BaMn2PbGe (Cmcm) / optB88-vdW (remark: not the ground state; doubtful: it includes the strain energy of another functional's geometry) / mixing energy relative to BaMn2Ge2 and BaMn2Pb2 in the I4/mmm structure 22.69 meV atom⁻¹